[r2SCAN+D3(BJ)] triclinic HfS8SnTi2 (P-1, No. 2): volume = 21.0 A^3/atom
[HSE06 hybrid DFT] monoclinic CuFeZr3 (C2/m, No. 12): calculated E_gap = 0.00 eV